Computed values

Sc$_2$Ti$_2$O$_7$(111) surface (C2/m) by r²SCAN+rVV10 (remark: about 0.9 eV more on a face of like energy) → semilocal electron affinity 2.90 eV, semilocal ionisation energy 7.09 eV
TiV$_2$C (Cmcm) by r2SCAN meta-GGA → volume 11 Å³ per atom
Ag$_6$SiO$_4$(SO$_4$) (I4$_1$/amd), (112) face by r2SCAN meta-GGA → surface energy 0.6 J/m²
Sr$_3$In$_8$Sn$_3$ (Cm) by r²SCAN+rVV10 → energy of formation -0.4 eV per atom
Ca$_5$Ni$_9$As$_7$(10$\bar{1}$0) surface (P$\bar{6}$) by the study of adsorption in HSE06 (starting from r²SCAN's structures) → adsorption energy of H by HSE06 -0.56 eV
KPtSb$_2$(01$\bar{1}$2) surface (R3m) by r²SCAN+rVV10 → surface energy 0.7 J/m²
YAu(110) surface (Cmcm) by r²SCAN+rVV10 → surface energy 1.4 J/m²
FeCu$_3$Al$_6$ (P3m1) by r2SCAN meta-GGA → root-mean-square Fermi velocity 5.27 10⁵ m/s, plasma frequency along a 4.09 eV, plasma frequency along b 4.09 eV, plasma frequency along c 1.83 eV
Sr$_4$HfO$_6$ (R$\bar{3}$c), Li interstitial by r²SCAN, against HSE06's band edges → defect's donor level, below the conduction-band bottom 0.64 eV, defect's deepest level, from the nearer band edge 0.64 eV
TaOI$_2$ (C2/m) by HSE06 hybrid DFT → calculated least direct gap 1.85 eV
RuGa$_2$(111) surface (Fm$\bar{3}$m) by r²SCAN+rVV10 → work function 4.7 eV
Hf4GeSi7 (P-1) by r2SCAN meta-GGA → surface energy of the lowest termination of the easiest face 1.15 J/m², work function of the lowest termination of the easiest face 4.74 eV